A periodically ordered alloy containing 1 Mo_Ru per 16 Ru lattice sites in Ru in P6$_{3}$/mmc, no. 194 (neutral Ru15Mo cell of symmetry P-6m2) was studied in RPBE, where its mean a-axis lattice parameter in terms of the host cell equals 2.741 Å and its average lattice parameter c referred to the host unit cell equals 4.328 Å.